Formula, System, Functional, Remark, Lower limit of log10 of the uptake rate on W(110) over that on Si3N4 (150 °C), Lower limit of log10 of the uptake rate on W(110) over that on Si3N4 (250 °C), Lower limit of log10 of the uptake rate on W(110) over that on Si3N4 (350 °C), Upper limit of log10 of the uptake rate on W(110) over that on Si3N4 (150 °C), Upper limit of log10 of the uptake rate on W(110) over that on Si3N4 (250 °C), Upper limit of log10 of the uptake rate on W(110) over that on Si3N4 (350 °C)
bare W(110) versus amorphous Si3N4 with surface densities of 4.3 nm⁻² NH2 and 4.3 nm⁻² NH, "initial uptake of HfCl4 after the inhibitor acetylacetone (enol) (100 Pa; a full layer wherever it stays), under 10 Pa of precursor", transition-state theory on r²SCAN+rVV10 (no better than guessing on published processes), "this method missed its lab check on sticking probabilities; first steps on ideal surfaces, not a film's selectivity; one patch of a glass that a learned potential made; the limits are for a further step that takes 1 s or no time; the slab has a lower form; this approach missed its lab check on selectivity; uptake on Si3N4 may be too high; uptake on W(110) is rough", -16.3, -16.6, -16.8, -9.5, -8.6, -7.9